First-principles data

C substituting for N (C$_{N}$) (next to 3 Al and 1 Sc) in YScAl$_4$N$_6$ in Cm (1/18 substitution) was studied in r2SCAN, where its a-axis lattice constant equals 5.716 Å, its b equals 9.968 Å, its unit cell dimension c equals 5.092 Å, its average of the 4 shortest interatomic distances from the doping site equals 2.030 Å and its per-atom volume change ΔV/V$_0$ equals 0.919 %. Within PBEsol, YLaSb2Te2 in P4mm is found to have an a-axis lattice constant of 4.288 Å and a unit cell dimension c of 9.345 Å.